First-principles data

Te_Se in free-standing monolayer 2H-MoSe2
functional: HSE06
stable charge state at midgap Fermi level: 0.00 e
sole stable charge state: 0.00 e

the gas-phase dissociation FeCl2(CO) → FeCl2 + CO
functional: B2GP-PLYP-D3(BJ)//ωB97X-D3(BJ)
remark: not checked against measurements
D_0: 0.51 eV

α-cristobalite SiO2(101) with 4.9 single silanols per nm², etch step (*O)2(*S)SiF + HF(g) → (*O)2SiF2 + *SH (HF breaking the Si-S back bond; S in place of one of the site's O neighbours), 1.63 nm² cell
functional: rev-vdW-DF2//r2SCAN+rVV10
remark: not checked against measurements
energy change on adsorption of the intact reactant (negative if bound): -0.67 eV
ΔE (separated reactants → product): 0.03 eV

low-density a-InGaZnO4 model with ρ = 4.75 g·cm⁻³, Ga atom (bonded to 4 O at 1.80 to 1.92 Å), defect-free, melt-quenched sample 1
functional: LAK on r2SCAN geometries
remark: such values missed their lab check; a learned potential made the glass
gallium-71 quadrupolar coupling C_Q: -21.5 MHz

B4 ZnO, complex of aluminum on the zinc site and a zinc-site vacancy, most favourable atomic arrangement for each defect charge
functional: HSE06
remark: not checked against measurements
lowest principal elastic dipole moment at charge -1 and EF = Ev (positive sign: defect expands the lattice): -3.3 eV
middle eigenvalue of the elastic dipole tensor, charge state -1, EF at the valence band maximum (positive for lattice expansion): -2.8 eV
P1 in the -1 charge state for EF = Ev (elastic dipole principal values ordered P1 ≥ P2 ≥ P3, positive for dilatation of the crystal): -1.3 eV

gaseous W(CF3)F5⁻, doublet, anion of: pentafluoro(trifluoromethyl)tungsten
functional: ωB97X-D3(BJ)
largest F–W–F bond angle: 177 °

Nb3PbS6 (P63/mcm, No. 193), r2SCAN lattice parameters and atomic positions
functional: r2SCAN+SOC
ρ₀λ product along a (constant mean free path approximation): 26.6 ×10⁻¹⁶ Ω m²
ρ₀λ product along c (constant mean free path approximation): 706 ×10⁻¹⁶ Ω m²
resistivity times electron mean free path (same λ for all states, from the directional mean of the conductivity): 39.2 ×10⁻¹⁶ Ω m²

Heusler GaTiNi2 (Fm-3m, No. 225), r2SCAN lattice parameters and atomic positions
functional: r2SCAN+SOC + Boltzmann transport with a constant relaxation time
remark: the same calculation in r2SCAN missed its lab check on Hall coefficients for a constant mean free path; the lattice has imaginary phonons at 295 K in one or more functionals; the mean Hall coefficient's sign depends on the scattering that is assumed
ordinary low-field Hall coefficient RH at 295 K (negative for electrons): 0.568 ×10⁻¹⁰ m³/C

elementary step *AlH2(Me-amd) → *AlH2 + *Me-amd on Ir(111), Me-amd: N,N'-dimethylacetamidinate
functional: harmonic transition-state theory on RPBE//rev-vdW-DF2
remark: a bond is so stretched that an adsorbate may be little more than its pieces
log10 of the forward rate coefficient in s⁻¹ at 200 °C: -6.4
log10 of the forward rate coefficient in s⁻¹ at 300 °C: -3.6
log10 of the forward rate coefficient in s⁻¹ at 400 °C: -1.6
base-10 logarithm of the per-site reverse rate constant in s⁻¹ at 300 °C and unit coverages: 8.8

bare W(110), methoxytrimethylsilane adsorbed, 1.13 nm² cell
functional: transition-state theory on optB88-vdW//r2SCAN+rVV10
remark: not checked against measurements
activation energy for molecular desorption from the Arrhenius equation at 250 °C: 0.82 eV
common logarithm of k_des in s⁻¹ for the molecularly adsorbed species leaving intact at 150 °C: 8.4
common logarithm of k_des in s⁻¹ for the molecularly adsorbed species leaving intact at 250 °C: 10.3
common logarithm of k_des in s⁻¹ for the molecularly adsorbed species leaving intact at 350 °C: 11.6
common logarithm of k_des in s⁻¹ for the molecularly adsorbed species leaving intact at 450 °C: 12.5

phosphorus adatom layer on the aluminum-terminated RuAl(100) surface, surface cell area 1.07 nm²
functional: RPBE//rev-vdW-DF2
remark: not checked against measurements
mean energy of formation per adsorbate from PH3(g) and H2(g) at 16.7 per nm²: 0.03 eV
mean energy of formation per adsorbate from PH3(g) and H2(g) at 22.3 per nm²: 0.46 eV

3C-SiC (F-43m, No. 216), complex of aluminum on the silicon site and boron on the silicon site, 3C polytype, charge 0, Cs symmetry, local vibrational mode: the only one, mostly of atoms other than the defect's B, in a phonon gap
functional: HSE06 at r2SCAN's lattice
remark: its lab check passed, but had no case like this
mode frequency (harmonic): 709 cm-1

a-In–Ga–Zn–O with cation ratio In:Ga:Zn = 4:1:1, In atom (bonded to 5 O; 3.89 Å from the defect) at an O vacancy (charge 0; the missing O was bonded to 3 In; nearest metals In at 1.5 Å, In at 1.9 Å, In at 2.9 Å, In at 3.5 Å and In at 3.7 Å)
functional: r2SCAN
remark: such values missed their lab check, which had only other elements; a learned potential made the glass; the structure isn't a minimum in HSE06
indium-115 quadrupolar coupling C_Q: -255 MHz
electric field gradient asymmetry parameter: 0.52

amorphous In-Ga-Zn oxide (In:Ga:Zn = 2:1:1), O atom (neighbours Ga at 1.88 Å (which has 4 O), Zn at 1.94 Å (4 O), Zn at 2.14 Å (4 O), Zn at 2.20 Å (4 O)), defect-free, quenched sample 4, 1 eV broadening, energy scale calibrated to ZnO's measured peak
functional: r2SCAN with a full core hole
remark: not checked against measurements; a learned potential made the glass
O K-edge XAS peak cross-section (1st of 3 peaks): 1.14 Mb
σ_abs at O K-edge peak 2 of 3: 0.69 Mb
absolute height of the 3rd of 3 oxygen K-edge absorption peaks: 0.41 Mb

gas-phase reaction Hf(NMe2)3(NiPr2) → Hf(NHiPr)(NMe2)3 + propene
functional: r2SCAN-D4//PBE0-D3(BJ)
remark: not checked against measurements
HTS − H_reactants at 298 K, single step: 270.2 kJ/mol

solid In2(C4H10N2O2)(Me)4 (C4H10N2O2 has SMILES CN([O-])CCN(C)[O-]), molecular crystal, space group Pbcn, 4 formula units per primitive cell, hypothetical packing copied from the Ga analogue
functional: rev-vdW-DF2
remark: the real compound may be bridged, and far less volatile
shortest intermolecular In···C distance: 4.08 Å

amorphous HfO2 on amorphous InGa3Zn2O8, O atom (bonded to 4 Hf at 2.11 to 2.33 Å; 6.0 Å into the amorphous HfO2 from the interface) in a stack
functional: HSE06
remark: one small model of the interface
oxygen partial atomic charge (IAO scheme, ground state): -0.80 e

H/Si0.5Ge0.5(100)-(2×1) (two H per dimer, one on each atom), reaction GeH4 → GeH3* + H* (opening one of the surface's Si-Ge bonds), 1.22 nm² periodic slab, gas held at 10 Pa
functional: transition-state theory on HSE06-D3(BJ)//r2SCAN+rVV10
remark: r2SCAN+rVV10 missed its lab check on sticking probabilities; one random arrangement of the alloy; with estimated vibrations
log10 of the first-order rate constant for reaction of the adsorbed species, in s⁻¹, at 250 °C: -7.8

β-phase Si3N4 (0001) surface with areal densities of 6.0 NH2/nm² and 6.0 NH/nm², band of the antisymmetric N-H stretch of hydrogen-bonded NH2 bonded to Si (the higher in wavenumber of 2 such; one mode per cell) at the reacting site after the step N-MoF5* + NH3 → N-MoF4(NH2)* + HF (earlier: MoF6 binds at N-H and loses F as HF; one surface proton had also moved), cell area 1.5 nm²
functional: rev-vdW-DF2
remark: not checked against measurements; the product may have lower forms
infrared intensity per cell for polarization perpendicular to the surface: 3.7 km/mol

gas-phase reaction SiHCl3 + HF → SiHFCl2 + HCl
functional: ωB97M-V//PBE0-D3(BJ)
ΔH_rxn at 298 K: -49.2 kJ/mol
Gibbs free energy change of the reaction at 298 K and 1 bar: -52 kJ/mol
Gibbs free energy change of the reaction at 500 K and 1 bar: -54 kJ/mol
Gibbs free energy change of the reaction at 700 K and 1 bar: -56 kJ/mol

beta-Ga2O3, complex of carbon on the oxygen site and carbon on the oxygen site, charge +2, at a 3-fold site of O, C1 symmetry, atom: the other of the defect's two C, with 1 C and 1 Ga as neighbours
functional: r2SCAN
highest single-atom vibrational wavenumber with all other atoms frozen: 1396 cm-1
middle principal Einstein frequency of the atom with the rest of the lattice held fixed: 409 cm-1
Einstein-oscillator wavenumber ν̃_E for one atom vibrating along its axis of smallest force constant in an otherwise rigid lattice: 347 cm-1

adsorbate-free Mo (110) facet, C atom (in C2H6Al; bonded to 3 H and Al) of the adsorbed product of the step AlMe3 → AlMe2* + Me*, 0.89 nm⁻² coverage
functional: PBEsol ΔSCF on r2SCAN+rVV10 geometries
remark: not checked against measurements; the product may have lower forms
ΔEB(C 1s) relative to C bound to 3 H and Al in gaseous Me3Al, after adding the work function Φ of the adsorbate-free surface: -1.39 eV

reaction W(CO)* → W* + CO* on Si-terminated tetragonal WSi2(112)
functional: optB88-vdW//rev-vdW-DF2
remark: this method puts whole depositions too far uphill
ΔEr (each adsorbed species calculated separately): 1.31 eV

additional strontium atom in the amorphous SiO2 matrix, +2 charge state, Fermi level at the middle of the gap, averaged over supercells using the most stable site in each
functional: DD-PBE0 on r2SCAN geometries
remark: not checked against measurements; a learned potential made the glass
solution energy with a gas-phase Sr atom as reference: -5.20 eV

amorphous indium zinc oxide with an atomic In:Zn ratio of 1:2, Zn atom (neighbours O at 1.96, 2.01 and 2.06 Å; nearest metal Zn at 2.63 Å; 1.77 Å from the defect) with the most spin in its sphere at an O vacancy (charge +1; the missing O was bonded to 3 Zn; nearest metals Zn at 1.7 Å, Zn at 1.8 Å, Zn at 2.1 Å, Zn at 2.9 Å and Zn at 3.2 Å)
functional: LAK on r2SCAN geometries
remark: not checked against measurements; a learned potential made the glass; it may ionize in a larger cell; the isotropic part lacks core polarization; this form is never the stable one in HSE06
⁶⁷Zn isotropic hf coupling: 287 MHz
principal ⁶⁷Zn HFCC (smallest in magnitude): 275 MHz
principal ⁶⁷Zn hyperfine coupling constant of intermediate magnitude: 278 MHz
largest-magnitude principal value of the ⁶⁷Zn hyperfine tensor: 308 MHz

HfZrO4 (Cmmm), C on Hf's site
functional: HSE06
remark: the host's gap may be too narrow
(0/2-) level relative to the valence band maximum: 4.32 eV
(0/2-) level's depth below the conduction band minimum: 1.00 eV

O vacancy with 2 neighboring O replaced by 2 N, near the a-HfO2/a-In3GaZn2O8 interface, distance from interface 1 into the amorphous In3GaZn2O8: 0.5 Å
functional: TASK
remark: one site in one model; the glass itself may hold the carrier; the defect moves or rebonds away from this site; a nearby site is lower; a lower state of another sort isn't counted; the same calculation in HSE06 missed its lab check
Et − Ev (+4/0), a-In3GaZn2O8: 1.14 eV

Al (Fm-3m, No. 225), (111) cleavage through a layer of substitutional Ni on Al sites, 3.63 Ni atoms/nm² (1 per 4 primitive surface cells), charge-neutral supercell, cleaved between atomic layers 2.30 Å apart
functional: r2SCAN
decohesion stress at 0.25 Å opening without atomic relaxation: 12.7 GPa
decohesion stress at 0.45 Å opening without atomic relaxation: 15.8 GPa
decohesion stress at 0.5 Å opening without atomic relaxation: 16.0 GPa
decohesion stress at 0.65 Å opening without atomic relaxation: 15.2 GPa
decohesion stress at 0.9 Å opening without atomic relaxation: 12.1 GPa
decohesion stress at 1.4 Å opening without atomic relaxation: 6.62 GPa

SiO2/Si3N4, N atom (bonded to 4 Si at 1.76 to 1.98 Å; 1.9 Å from the defect's centre; 3.5 Å into the amorphous Si3N4 from the interface) at a Si dangling bond (backed by two N and one O) (charge +1; 1.9 Å into the amorphous Si3N4 from the interface) in a stack
functional: r2SCAN ΔSCF on HSE06 geometries
remark: atoms' shifts narrowly missed their lab check; one small model of the interface
N 1s core-level shift relative to the same atom in the defect-free structure: 1.80 eV

gaseous CrH, name: chromium monohydride
functional: ωB97M-V//ωB97X-D3(BJ)
change in cation energy upon geometry optimization from the neutral structure: -0.04 eV

reaction Ni(Cp)* + H* → Ni* + CpH* on Ni-terminated δ-Ni2Si(100) (axes b < a < c)
functional: optB88-vdW//rev-vdW-DF2
remark: this method puts whole depositions too far uphill
ΔEr (each adsorbed species calculated separately): -0.11 eV

polar orthorhombic (Pca21) ZrO2 with Mg on 3.12% of the cation sites and compensating vacancies on 1.56% of the O sites, (001) film at -1% biaxial strain, one quasi-random Zr31MgO63 cell, single domain, axis 1 the long one and 3 along the polarization as counted from fluorite
functional: r2SCAN
remark: not checked against measurements
piezoelectric tensor component e33: -0.94 C m⁻²
piezoelectric tensor component e31: -1.20 C m⁻²
piezoelectric tensor component e32: -1.79 C m⁻²
piezoelectric tensor component e15: -0.17 C m⁻²
piezoelectric tensor component e24: 0.78 C m⁻²